DFT results

B2 RuTi (Pm-3m, no. 221), (100)-oriented surface, terminated by half a layer of Ru over Ti
functional: r2SCAN
workfunction: 3.18 eV

tetragonal Co2SrGe2 (I4/mmm, no. 139), (001)-oriented surface, terminated by Sr over Ge
functional: r2SCAN
workfunction: 2.67 eV